AlB2P2As (I-4m2)
functional: SevenNet-l3i5 (machine-learned potential)
remark: without LO-TO splitting
highest phonon wavenumber at q = 0 (without LO–TO splitting): 700 cm-1